PhEt adsorbed on Ru(10-11), PhEt: ethylbenzene / rev-vdW-DF2 / ΔE_ZPE upon adsorption -0.11 eV / q_Bader(ads) -0.54 e / adsorbate-induced work function change, one adsorbate per 0.93 nm² -1.16 eV / highest unscaled harmonic adsorbate frequency ω_max 3062 1/cm
adsorbed SiH2Cl2 on Mo(321) / rev-vdW-DF2 (remark: some starts fell apart, so it may be short-lived) / ΔE_ZPE upon adsorption -0.01 eV / q_Bader(ads) -0.12 e / adsorbate-induced work function change, one adsorbate per 1.11 nm² -0.68 eV / highest unscaled harmonic adsorbate frequency ω_max 2181 1/cm
SiI3OH bound to the silicon-terminated (10-11) face of hexagonal-phase MoSi2 / rev-vdW-DF2 / ΔE_ZPE upon adsorption 0.01 eV / q_Bader(ads) 0.02 e / adsorbate-induced work function change, one adsorbate per 1.07 nm² -0.12 eV / highest unscaled harmonic adsorbate frequency ω_max 3329 1/cm